Simulation summary

HSE run on (100) orthorhombic Ta5Au surface in Cmmm, film thickness 3.4 Å (remark: doubtful: it includes the strain energy of another functional's geometry) finished: surface energy = 2.66 J/m2
SOGGA run on tetragonal KAgSe in P4/nmm, Au_Ag defect, 1/8 substitution (remark: doubtful) finished: substitution energy = 0.52 eV
PET-MAD-S 1.6 (machine-learned potential) run on (11-20) hexagonal Mg4PtPdGe2 surface in P-6m2, film thickness 6.6 Å finished: surface energy = 1.00 J/m2
r²SCAN+SOC run on rhombohedral Hf3Ti2C2N3 in R-3m, V_N[0] defect (next to 6 Hf), 40-atom supercell, elemental reference states (remark: doubtful: it includes the strain energy of another functional's geometry) finished: formation energy = 3.49 eV
HSE run on Mg3Y3IrCuZn in P3, neutral Ir-on-Mg antisite, 27-atom cell, from the pure elements (remark: doubtful: it includes the strain energy of another functional's geometry) finished: formation energy = -0.43 eV
GGA-PBEsol run on (100) monoclinic BaInGa2Ge surface in C2, film thickness 7.2 Å finished: surface energy = 0.55 J/m2
r²SCAN+SOC run on (001) tetragonal RuRh2 surface in I4/mmm, film thickness 11.3 Å finished: work function = 4.76 eV
GGA-PBEsol run on tetragonal La2ZnGa3Al4 in P-4m2, Si_Ga defect (5-fold site), 1/12 substitution finished: substitution energy = 0.30 eV